Computed values

| formula | space group | case | functional | result |
|---|---|---|---|---|
| TiNbCo2Si4 | P-4m2 | - | HSEsol | calculated E_gap 0.0 eV |
| Li2CdPbO4 | Imma | Imma order with 62% unlike pairs | SevenNet-l3i5 (machine-learned potential) | bulk modulus B 94 GPa |
| CaPtGa6 | P4/mmm | under biaxial strain of +1% in the (001) plane | PET-OMAD-S (machine-learned potential) | ΔE vs. the undeformed cell 0.650 meV per atom; mean in-plane stress σ∥ (positive = tensile) 0.564 GPa |
| MgCd2Hg2S5 | R3m | - | HSE06 | formation energy per atom -0.7 eV/atom |
| Ge3Pb4C5 | P3m1 | - | r2SCAN | near-Fermi-level density of states (DOS, window half-width ≈ 0.4 eV) 0.292 states/eV per atom |
| Au3Cu7 | C2/m | -1.2% [100] uniaxial strain | r2SCAN | unit cell dimension a 13.43 Å; unit cell dimension b 3.800 Å; cell parameter along the c axis 5.328 Å; volumetric mass density 12.92 g/cm³; mean nearest-neighbor separation 2.587 Å; shortest Au–neighbor distance in the first coordination shell 2.574 Å |
| Ta3Nb2C5 | Immm | under biaxial strain of +2.25% in the (010) plane | optB88-vdW | near-Fermi-level density of states (DOS, window half-width ≈ 0.2 eV) 0.365 states/eV per atom |
| LaNi | Cmcm | under biaxial strain of +2% in the (001) plane | r2SCAN | cell volume per atom 23 Å^3/atom |